DFT results

When CuBiTiS4 [Imma, #74] is calculated with r²SCAN (remark: without LO-TO splitting), the highest optical phonon frequency at Γ is 340 cm⁻¹.
We ran PBEsol on SrRuTeO6 [P312] (at 5 GPa) (remark: without LO-TO splitting) and found that its highest optical phonon frequency at Γ is 682 cm⁻¹.
We ran rVV10 on BiSb3STe5 [Pm] (-1.2% uniaxial strain along [001]) (remark: doubtful: differences from other cells or methods may come from unequal k-meshes, smearings or other settings; without LO-TO splitting) and found that its highest optical phonon frequency at Γ is 165 cm⁻¹.
We ran BEEF-vdW on Pt2CuIn [Fm-3m, #225] (remark: without LO-TO splitting) and found that its highest optical phonon frequency at Γ is 167 cm⁻¹.
When TaRhCoZn [I-4m2] (at 20 GPa) is calculated with PBEsol (remark: without LO-TO splitting), the highest optical phonon frequency at Γ is 264 cm⁻¹.
When PdNiP [P-62m] is calculated with MACE-MPA-0 (machine-learned potential) (remark: without LO-TO splitting), the highest optical phonon frequency at Γ is 329 cm⁻¹.
When GaBAs2 [R3m, #160] is calculated with HSE06 (remark: without LO-TO splitting), the highest optical phonon frequency at Γ is 663 cm⁻¹.
When Ti4PdAg [Cmmm, #65] is calculated with r²SCAN (remark: without LO-TO splitting), the highest optical phonon frequency at Γ is 308 cm⁻¹.